First-principles data

## reaction Ru(chd)(CO)3* → Ru(chd)(CO)2* + CO* on Ru(10-15) precovered with 5.9 CO per nm², 1.69 nm² cell, chd: 1,3-cyclohexadiene
harmonic transition-state theory on r2SCAN+rVV10//rev-vdW-DF2 results
remark: the same calculation in rev-vdW-DF2 missed its lab check on clean surfaces' barriers; any barrier to entering the layer is left out; may be too fast, as any rise to the separated fragments isn't counted
log10 of the reaction probability per collision from the gas (300 °C, if the layer doesn't block it): 0.0

## the reaction Rh(hfac)(CO)2* → Rh(CF3C(O)CC(CF3)O)(CO)2* + H* on Rh(211) precovered with 5.6 Al per nm², 1.78 nm² cell, hfac: hexafluoroacetylacetonate
harmonic transition-state theory on optB88-vdW//rev-vdW-DF2 results
remark: the same calculation in rev-vdW-DF2 missed its lab check on clean surfaces' barriers; the barrier may be too low, as DFT didn't follow the whole path; may be too fast, as any rise to the separated fragments isn't counted
log10 of the reaction probability per collision from the gas (300 °C): 0.0